According to HSE06, M-type LuTaO4 (C2/c) has a mean distance from Ta to its 4 nearest neighbours of 1.900 Å.